DFT results

Formula, Space group, Theory, Remark, CrIr8–CrZn8 mixing energy (I4/mmm endmembers as reference) [meV per atom]
CrZn7Ir, "Imm2, No. 44", LDA, doubtful: it includes the strain energy of another functional's geometry, -59.38
CrZn4Ir4, "Cm, No. 8", SevenNet-0 (machine-learned potential), doubtful: the cell and its end members may not have kept one structure, -105.1